{"formula": "free-standing (100) slab of antipolar orthorhombic (Pbca) HfO2 with 6 cation layers", "case": "indexed on a 10.0 × 5.2 × 5.0 Å cell, with 2 HF taken up on each face per 26 Å² cell", "xc": "r2SCAN on r2SCAN+rVV10 geometries", "remark": "not checked against measurements; sensitive to the arrangement of H", "absolute vacuum-level difference between the two surfaces [eV]": 0.00}
{"formula": "zinc-blende GeSi", "sg": "F-43m", "case": "Sr on Ge's site", "xc": "r2SCAN with HSE06 band edges", "remark": "a charge may not be stable; not converged with the cell's size", "(-/2-) CTL above the VBM [eV]": 0.90, "(-/2-) CTL below the CBM [eV]": 0.19}
{"formula": "silicon (Si)", "case": "Si_i, charge -1, spin 1/2, about C2v symmetry, nucleus: Si with 4 Si at 2.29 to 2.46 Å, part of the defect and with the most spin, mean of 2 alike", "xc": "HSE06", "remark": "probably depends on the cell's size; sensitive to the k-mesh", "Voronoi spin population of the atom [electrons]": 0.135, "integrated s spin density inside the atomic PAW sphere [electrons]": 0.003, "p-projected spin magnetization within the atom's PAW sphere [electrons]": 0.051, "d-orbital spin population in the atom's PAW sphere [electrons]": 0.001}
{"formula": "reaction Al(CH3)(Cp)* → Al(Cp)* + CH3* on Al-terminated θ-CuAl2(001)", "xc": "harmonic transition-state theory on rev-vdW-DF2", "remark": "this method missed its lab check on barriers; the barrier may be far too high, as the path may not begin at the reactant's lowest pose; the path may not begin at the reactant's pose", "log10 of the reverse reaction rate per site in s⁻¹ at unit coverages and 300 °C": 8.1}
{"formula": "non-crystalline In–Ga–Zn oxide with [In]:[Ga]:[Zn] = 3:1:2", "case": "In atom (bonded to 5 O and 1 H; to 6 O without the defect; 1.99 Å from the defect) at an O vacancy holding one H (charge +1; as H on metal; the missing O was bonded to 2 In, 1 Ga and 1 Zn; nearest metals In at 2.0 Å, In at 2.2 Å, Ga at 2.3 Å, Zn at 2.9 Å and Ga at 3.3 Å)", "xc": "LAK on r2SCAN geometries", "remark": "such values missed their lab check, which had only other elements; a learned potential made the glass; the sign means little, as η is near 1", "nuclear quadrupole interaction constant C_Q(¹¹⁵In) [MHz]": 137}
{"formula": "gas-phase reaction SiH4 → SiH2 + H2", "xc": "r2SCAN+rVV10//PBE0-D3(BJ)", "remark": "the same calculation in ωB97M-V missed its lab check on main-group barriers; the saddle lies below the separated products", "activation enthalpy ΔH‡ at 298 K, one step [kJ/mol]": 218.5}
{"formula": "silylated alpha-cristobalite SiO2 (101) surface, 2.4 O-SiMe3 and 2.4 OH per square nanometer", "case": "etch step (*O)Si(CH3)3 + H2O(g) → (*O)Si(CH3)2(OH) + CH4(g) (H2O replacing CH3), 1.63 nm² cell", "xc": "HSE06-D3(BJ)//r2SCAN+rVV10", "remark": "not checked against measurements", "ΔE_ads before reaction (negative if bound) [eV]": -0.74, "ΔE (separated reactants → separated products) [eV]": -1.53, "energy of reaction from the isolated reactants to the adsorbed products, without desorption [eV]": -1.43}
{"formula": "the reaction C2H5* → CH3* + CH2* on Si-terminated C54-TiSi2(111)", "xc": "r2SCAN+rVV10//rev-vdW-DF2", "remark": "the same calculation in rev-vdW-DF2 missed its lab check", "energy barrier for the surface reaction from the adsorbed initial state [eV]": 2.03}